Computed values

- ZrSi2 in Cmcm, interstitial F, under 1 bar of F2, if no compound forms: r2SCAN (remark: not checked against measurements; beyond the dilute limit, so only a formal value) base-10 logarithm of the solid solubility of fluorine at 100 °C in atoms per matrix atom 7.6, base-10 logarithm of the solid solubility of fluorine at 400 °C in atoms per matrix atom 2.2, base-10 logarithm of the solid solubility of fluorine at 800 °C in atoms per matrix atom -0.2
- diniobium nitride (Nb2N) in P-31m, trigonal, F_i defect, P_HF = P_H2 = 1 bar, solid solution only, compounds not considered: PBEsol on rescaled r²SCAN geometries (remark: not checked against measurements) base-10 logarithm of the solid solubility of fluorine at 100 °C in atoms per matrix atom -37.0, base-10 logarithm of the solid solubility of fluorine at 400 °C in atoms per matrix atom -22.7, base-10 logarithm of the solid solubility of fluorine at 800 °C in atoms per matrix atom -16.0
- zirconium (Zr) in P6_3/mmc, hexagonal, F at a vacancy trap site, equilibrium vacancies, 1 bar F2, compound formation excluded: r2SCAN (remark: not checked against measurements; beyond the dilute limit, so only a formal value) base-10 logarithm of the solid solubility of fluorine at 100 °C in atoms per matrix atom 30.2, base-10 logarithm of the solid solubility of fluorine at 400 °C in atoms per matrix atom 15.3, base-10 logarithm of the solid solubility of fluorine at 800 °C in atoms per matrix atom 8.4